r²SCAN predicts that an O atom (bonded to 1 Ga and 2 Zn; to 2 Ga and 2 Zn without the defect; 3.39 Å from the defect) at interstitial H (charge +1; as a hydroxyl; nearest metals Ga at 2.3 Å, Zn at 2.4 Å, Zn at 2.5 Å, Ga at 2.7 Å and Ga at 2.8 Å) in amorphous ternary oxide containing gallium and zinc in a mole ratio of 1 to 1 (remark: not checked against measurements; a learned potential made the glass; without the cell's charged background, about 0.2 eV higher per unit of positive charge; with the core hole its sign may differ) has an initial-state ΔBE(O 1s) vs. the O mean in the defect-free film of 0.33 eV and an initial-state O 1s core-level binding energy shift relative to the same atom in the defect-free structure of 0.17 eV.

r²SCAN gives an O atom (bonded to 1 In, 2 Ga and 1 Zn; to 1 In and 2 Ga without the defect; 3.55 Å from the defect) at an O vacancy holding one H (charge +1; as H on metal; the missing O was bonded to 2 Ga and 1 Zn; nearest metals Ga at 1.7 Å, Zn at 2.2 Å, Ga at 2.2 Å, Zn at 2.8 Å and Ga at 3.2 Å) in amorphous indium gallium zinc oxide with an atomic ratio of In:Ga:Zn = 2:3:1 (remark: not checked against measurements; a learned potential made the glass; includes a lasting rearrangement of the glass; without the cell's charged background, about 0.2 eV higher per unit of positive charge; with the core hole its sign may differ) an initial-state ΔBE(O 1s) vs. the O mean in the defect-free film of 0.36 eV and an initial-state O 1s core-level binding energy shift relative to the same atom in the defect-free structure of 0.36 eV.

r²SCAN gives an O atom (bonded to 2 In, 1 Ga and 1 Zn; 3.10 Å from the defect) at an O vacancy (charge +2; the missing O was bonded to 2 In and 2 Zn; nearest metals Zn at 2.2 Å, Zn at 2.2 Å, Ga at 2.7 Å, In at 2.8 Å and In at 2.9 Å) in amorphous indium gallium zinc oxide with an atomic ratio of In:Ga:Zn = 1:1:4 (remark: not checked against measurements; a learned potential made the glass; without the cell's charged background, about 0.2 eV higher per unit of positive charge; with the core hole its sign may differ) an initial-state ΔBE(O 1s) vs. the O mean in the defect-free film of 0.24 eV and an initial-state O 1s core-level binding energy shift relative to the same atom in the defect-free structure of 0.23 eV.

r²SCAN gives an O atom (bonded to 3 Zn; to 1 Ga and 3 Zn without the defect; 2.64 Å from the defect) at interstitial H (charge -1; as a hydroxyl; nearest metals Zn at 2.4 Å, Ga at 2.4 Å, In at 2.6 Å, In at 2.8 Å and Zn at 3.0 Å) in amorphous indium gallium zinc oxide with an atomic ratio of In:Ga:Zn = 2:1:3 (remark: not checked against measurements; a learned potential made the glass; metals trap two of the electrons, and in HSE06 such forms are almost never as stable as charge +1; without the cell's charged background, about 0.2 eV higher per unit of positive charge; with the core hole its sign may differ) an initial-state ΔBE(O 1s) vs. the O mean in the defect-free film of -0.84 eV and an initial-state O 1s core-level binding energy shift relative to the same atom in the defect-free structure of -0.71 eV.

r²SCAN predicts that an O atom (bonded to 1 In and 2 Ga; 2.86 Å from the defect) at an O vacancy holding one H (charge +1; as H on metal; the missing O was bonded to 1 In and 2 Ga; nearest metals Ga at 1.9 Å, Ga at 2.1 Å, In at 2.2 Å, Ga at 3.6 Å and Ga at 3.6 Å) in amorphous ternary oxide containing indium and gallium in a mole ratio of 1 to 5 (remark: not checked against measurements; a learned potential made the glass; without the cell's charged background, about 0.2 eV higher per unit of positive charge; with the core hole its sign may differ) has an initial-state ΔBE(O 1s) vs. the O mean in the defect-free film of -0.33 eV and an initial-state O 1s core-level binding energy shift relative to the same atom in the defect-free structure of 0.12 eV.

r²SCAN gives an O atom (bonded to 3 Ga; 3.18 Å from the defect) at interstitial H (charge -1; as a hydroxyl; nearest metals Ga at 2.2 Å, Zn at 2.5 Å, Ga at 2.5 Å, Ga at 2.7 Å and Ga at 3.1 Å) in amorphous ternary oxide containing gallium and zinc in a mole ratio of 5 to 1 (remark: not checked against measurements; a learned potential made the glass; metals trap two of the electrons; includes a lasting rearrangement of the glass; without the cell's charged background, about 0.2 eV higher per unit of positive charge; with the core hole its sign may differ) an initial-state ΔBE(O 1s) vs. the O mean in the defect-free film of -0.52 eV and an initial-state O 1s core-level binding energy shift relative to the same atom in the defect-free structure of -0.15 eV.

r²SCAN predicts that an O atom (bonded to 2 In and 1 Zn; 3.02 Å from the defect) at an O vacancy holding one H (charge +1; as H on metal; the missing O was bonded to 3 In and 1 Zn; nearest metals In at 2.1 Å, In at 2.2 Å, In at 2.5 Å, Zn at 2.7 Å and In at 3.6 Å) in amorphous ternary oxide containing indium and zinc in a mole ratio of 2 to 1 (remark: not checked against measurements; a learned potential made the glass; includes a lasting rearrangement of the glass; without the cell's charged background, about 0.2 eV higher per unit of positive charge; with the core hole its sign may differ) has an initial-state ΔBE(O 1s) vs. the O mean in the defect-free film of -0.10 eV and an initial-state O 1s core-level binding energy shift relative to the same atom in the defect-free structure of -0.12 eV.

r²SCAN gives an O atom (bonded to 2 Ga and 2 Zn; 2.76 Å from the defect) at interstitial H (charge +1; as a hydroxyl; nearest metals In at 2.5 Å, Zn at 2.5 Å, Zn at 2.5 Å, Ga at 2.8 Å and Zn at 3.1 Å) in amorphous-phase InGaZnO4 (remark: not checked against measurements; a learned potential made the glass; without the cell's charged background, about 0.2 eV higher per unit of positive charge; with the core hole its sign may differ) an initial-state ΔBE(O 1s) vs. the O mean in the defect-free film of 0.67 eV and an initial-state O 1s core-level binding energy shift relative to the same atom in the defect-free structure of 0.06 eV.

r²SCAN predicts that an O atom (bonded to 3 Ga; 3.04 Å from the defect) at interstitial H (charge +1; as a hydroxyl; nearest metals Ga at 2.3 Å, Ga at 2.4 Å, Ga at 2.7 Å, Ga at 2.7 Å and Ga at 3.0 Å) in amorphous Ga2O3 (remark: not checked against measurements; a learned potential made the glass; without the cell's charged background, about 0.2 eV higher per unit of positive charge; with the core hole its sign may differ) has an initial-state ΔBE(O 1s) vs. the O mean in the defect-free film of 0.05 eV and an initial-state O 1s core-level binding energy shift relative to the same atom in the defect-free structure of 0.16 eV.

r²SCAN predicts that an O atom (bonded to 1 Ga and 2 Zn; 2.75 Å from the defect) at interstitial H (charge -1; as H on metal; nearest metals Ga at 1.6 Å, Ga at 2.7 Å, Zn at 3.0 Å, Zn at 3.0 Å and Ga at 3.1 Å) in amorphous ternary oxide containing gallium and zinc in a mole ratio of 2 to 1 (remark: not checked against measurements; a learned potential made the glass; usually not the lowest form at this charge; without the cell's charged background, about 0.2 eV higher per unit of positive charge; with the core hole its sign may differ) has an initial-state ΔBE(O 1s) vs. the O mean in the defect-free film of -0.32 eV and an initial-state O 1s core-level binding energy shift relative to the same atom in the defect-free structure of -0.15 eV.

r²SCAN predicts that an O atom (bonded to 1 In and 2 Zn; 2.47 Å from the defect) at interstitial H (charge -1; as H on metal; nearest metals Zn at 1.6 Å, Zn at 1.7 Å, In at 3.0 Å, Zn at 3.0 Å and In at 3.1 Å) in amorphous ternary oxide containing indium and zinc in a mole ratio of 1 to 3 (remark: not checked against measurements; a learned potential made the glass; the structure isn't a minimum in HSE06; usually not the lowest form at this charge; without the cell's charged background, about 0.2 eV higher per unit of positive charge; with the core hole its sign may differ) has an initial-state ΔBE(O 1s) vs. the O mean in the defect-free film of -0.48 eV and an initial-state O 1s core-level binding energy shift relative to the same atom in the defect-free structure of -0.24 eV.

r²SCAN predicts that an O atom (bonded to 3 In and 1 Zn; to 4 In without the defect; 3.84 Å from the defect) at two interstitial H from a split H2 (charge 0; as one H on metal and a hydroxyl; the metals nearest to either H are Zn at 1.6 Å, Zn at 1.9 Å, Ga at 2.3 Å, Zn at 2.5 Å and In at 2.7 Å) in amorphous In-Ga-Zn oxide (In:Ga:Zn = 3:1:2) (remark: not checked against measurements; a learned potential made the glass; includes a lasting rearrangement of the glass; with the core hole its sign may differ) has an initial-state ΔBE(O 1s) vs. the O mean in the defect-free film of -0.13 eV and an initial-state O 1s core-level binding energy shift relative to the same atom in the defect-free structure of -0.03 eV.

r²SCAN predicts that an O atom (bonded to 2 In and 1 Ga; 3.34 Å from the defect) at an O vacancy holding one H (charge +1; as H on metal; the missing O was bonded to 1 In and 2 Ga; nearest metals Ga at 1.8 Å, Ga at 1.9 Å, In at 2.4 Å, Ga at 3.2 Å and Ga at 3.5 Å) in amorphous In-Ga-Zn oxide (In:Ga:Zn = 1:4:1) (remark: not checked against measurements; a learned potential made the glass; without the cell's charged background, about 0.2 eV higher per unit of positive charge; with the core hole its sign may differ) has an initial-state ΔBE(O 1s) vs. the O mean in the defect-free film of -0.15 eV and an initial-state O 1s core-level binding energy shift relative to the same atom in the defect-free structure of -0.02 eV.

r²SCAN predicts that an O atom (neighbours Ga at 1.88 Å (which has 5 O), In at 2.03 Å (4 O), In at 2.28 Å (6 O), In at 2.31 Å (6 O); 3.87 Å from the defect) at an O vacancy (charge +2; the missing O was bonded to 2 In and 1 Ga; nearest metals Ga at 2.0 Å, In at 2.0 Å, In at 2.5 Å, In at 3.4 Å and In at 3.4 Å) in amorphous ternary oxide containing indium and gallium in a mole ratio of 2 to 1 (remark: not checked against measurements; a learned potential made the glass; without the cell's charged background, about 0.2 eV higher per unit of positive charge; with the core hole its sign may differ) has an initial-state ΔBE(O 1s) vs. the O mean in the defect-free film of 0.41 eV and an initial-state O 1s core-level binding energy shift relative to the same atom in the defect-free structure of 0.89 eV.

r²SCAN gives an O atom (bonded to 1 In and 2 Ga; 2.84 Å from the defect) at an O vacancy with one H 2.2 Å away (charge -1; as H on metal; the missing O was bonded to 1 In, 1 Ga and 2 Zn; the metals nearest to the vacant site are Zn at 1.4 Å, Ga at 1.5 Å, Zn at 2.0 Å, In at 2.4 Å and Zn at 3.4 Å) in amorphous In-Ga-Zn oxide (In:Ga:Zn = 4:2:3) (remark: not checked against measurements; a learned potential made the glass; it may ionize in a larger cell; metals trap two of the electrons, and in HSE06 such forms are almost never as stable as charge +1; without the cell's charged background, about 0.2 eV higher per unit of positive charge; with the core hole its sign may differ) an initial-state ΔBE(O 1s) vs. the O mean in the defect-free film of 0.38 eV and an initial-state O 1s core-level binding energy shift relative to the same atom in the defect-free structure of 0.05 eV.

r²SCAN gives an O atom (bonded to 1 Ga and 3 Zn; 2.89 Å from the defect) at interstitial H (charge -1; as H on metal; nearest metals Ga at 1.5 Å, Ga at 2.6 Å, Zn at 2.9 Å, Zn at 3.0 Å and Ga at 3.1 Å) in amorphous ternary oxide containing gallium and zinc in a mole ratio of 1 to 2 (remark: not checked against measurements; a learned potential made the glass; usually not the lowest form at this charge; includes a lasting rearrangement of the glass; without the cell's charged background, about 0.2 eV higher per unit of positive charge; with the core hole its sign may differ) an initial-state ΔBE(O 1s) vs. the O mean in the defect-free film of -0.02 eV and an initial-state O 1s core-level binding energy shift relative to the same atom in the defect-free structure of -0.58 eV.